Computed values

compound	space group	theory	result
ZnInCl3	Cc	r²SCAN + SOC	valence-band spin splitting 0.00 meV; spin splitting of the conduction band 130 meV; conduction band spin splitting parameter αc 0.90 eV Å
Na2RuH6	Cmcm	r²SCAN + SOC	valence-band spin splitting 0.00 meV; valence-band spin-splitting coefficient α 0.00 eV Å; spin splitting of the conduction band 0.00 meV; conduction band spin splitting parameter αc 0.00 eV Å